[HSE06-D3(BJ)//r2SCAN+rVV10 with a ωB97M-V cluster correction] Ge(100)-(2×1), with one Br on each dimer atom, etch step (*Ge)GeBr3 + HCl(g) → *GeH + GeBr3Cl(g) (HCl breaking the last Ge-Ge back bond; once the site has reacted with 2 Br2), 1.28 nm² cell (remark: not checked against measurements; includes the strain of a crowded layer; may include the relief of strain in an etched pit; other bonds change too): energy of reaction for infinitely separated reactants and products = -2.01 eV, reaction energy before product desorption (relative to isolated reactants) = -2.37 eV, energy required to desorb the volatile reaction product = 0.36 eV
[r2SCAN+rVV10] amorphous In₂O₃ network, reaction In-O + NH3 → In-NH2 + H-O of one molecule with one In-O bond, arithmetic mean across 3 typical bonds (remark: this method missed its lab check on reaction energies; a learned potential made the glass; the search is unsure in glasses with a metal; at some sites the attacked bond doesn't fully break; at some sites it includes a lasting rearrangement of the glass): reaction energy relative to the gas-phase molecule and the pristine glass (negative = exothermic) = 1.72 eV
[HSE06 on r2SCAN geometries] amorphous indium gallium zinc oxide with an atomic ratio of In:Ga:Zn = 2:3:1, O atom (bonded to 2 In, 1 Ga and 1 Zn; to 2 In and 1 Zn without the defect; 3.85 Å from the defect) at an O vacancy with one H 4.2 Å away (charge -1; as H on metal; the missing O was bonded to 2 In and 2 Ga; the metals nearest to the vacant site are In at 1.6 Å, Zn at 1.8 Å, Ga at 1.9 Å, Ga at 3.1 Å and Ga at 3.6 Å) (remark: such values missed their lab check; a learned potential made the glass; it may ionize in a larger cell; metals trap two of the electrons, and in HSE06 such forms are almost never as stable as charge +1): NQCC C_Q for ¹⁷O = -1.44 MHz
[HSE06 at r2SCAN's lattice] wurtzite AlN in P63mc, Si on Al's site next to Ti on Al's site, charge 0, C1 symmetry, atom: the defect's Si, with 4 N as neighbours: largest wavenumber from the one-atom partial Hessian (rest of the lattice frozen) = 599 cm^-1
[B3LYP-D4/C-PCM] H₃PO₄-promoted hydrolytic scission of the Si–O bond of SiF₂-O in the cyclic cluster SiF₂O(SiH₂O) modelling strained SiO₂, in water, associative attack at 1 molar etchant, with 3 more water molecules included explicitly (remark: this method missed its lab check; rough, as its top isn't a saddle): Gibbs free energy increase at 25 °C between the two points that define the ωB97M-V barrier = 21.6 kJ mol⁻¹
[r2SCAN+rVV10] Mg substituting for Al at the coincidence interface of Al-terminated θ-CuAl2(001) with two sheets of graphene, lowest-energy configuration, one solute atom per 1.08 nm² of interface, 3:20 surface-cell coincidence, in-plane rotation of 15°, in-plane strains of 3.5% and -0.4% in the graphene (remark: an idealized interface, with no sites tried inside the graphene): minimum Mg-Cu distance from the solute = 2.65 Å, minimum Mg-Al distance from the solute = 2.82 Å, minimum Mg-C distance from the solute = 3.10 Å, net Bader charge of the Mg solute = 1.51 e, Voronoi volume of the Mg solute = 21.6 Å3
[TASK] C_O + H near the interface of amorphous Al₂O₃ on amorphous InGa₃Zn₂O₈, 1.8 Å into the a-InGa₃Zn₂O₈ from interface 1 (remark: one site in one model; a metastable level in HSE06; the glass itself may hold the carrier; includes a wider rearrangement of the stack; its depth differs with its charge; the same calculation in HSE06 missed its lab check): E(+1/0) − EV, with EV of amorphous InGa₃Zn₂O₈ = 1.75 eV
[r²SCAN] amorphous Ga-Zn-O with Ga:Zn = 2:1, Zn atom (with a share of the trapped electrons; neighbours O at 1.95, 1.98 and 2.06 Å; nearest metal Ga at 2.31 Å; 2.45 Å from the defect) at interstitial H (charge -1; as a hydroxyl; nearest metals Zn at 2.2 Å, Zn at 2.5 Å, Ga at 2.5 Å, Ga at 2.7 Å and Ga at 2.7 Å) (remark: such values missed their lab check; a learned potential made the glass; the structure isn't a minimum in HSE06; metals trap two of the electrons; includes a lasting rearrangement of the glass; the sign means little, as η is near 1): ⁶⁷Zn quadrupole coupling constant (C_Q) = -20.0 MHz, EFG asymmetry parameter η = 0.98
[ωB97X-D3(BJ)] gaseous BPhCl2⁺, doublet, cation of: dichloro(phenyl)borane: B–C distance (center to ligand) = 1.584 Å, B–Cl distance (center to ligand) = 1.729 Å, smallest C–B–Cl valence angle = 119 deg, largest carbon–boron–chlorine bond angle = 120 deg, chlorine–boron–chlorine angle = 121 deg
[TASK on r2SCAN geometries] GaSb (space group F-43m) doped with 5.5×10²⁰ cm⁻³ Se occupying 3.12% of the Sb sublattice, periodic doping, neutral charge state, lattice vectors held at pristine r2SCAN+rVV10 values, SOC off (remark: not checked against measurements; the mass is rough, as the band is strongly mixed): zone-folding-corrected Fermi velocity ratio vF(doped)/vF(undoped band) = 0.89
[harmonic transition-state theory on rev-vdW-DF2] dissociation of adsorbed Rh(hfac)(CO)₂ into adsorbed Rh(CF₃C(O)CC(CF₃)O)(CO)₂ and adsorbed H on Rh(111) carrying 10.2 preadsorbed Si atoms per nm², 1.57 nm² cell, hfac: hexafluoroacetylacetonate (remark: this method missed its lab check on clean surfaces' barriers; the barrier may be too high, as the path starts above the reactants' lowest state; the surface itself rearranges; may be too fast, as any rise to the separated fragments isn't counted): common logarithm of the reaction probability per molecule striking the surface from the gas at 300 °C = 0.0
[r2SCAN+rVV10] initially bare diamond(100), with symmetric dimers (2×1), after adsorbing 11.9 HF per nm², cell area 1.01 nm² (remark: r2SCAN+rVV10's magnetism here may be an artefact): mean net atomic charge (Bader) of added H with 1 C neighbors = 0.09 e, average H-C distance for added H with 1 bonded C neighbors = 1.088 Å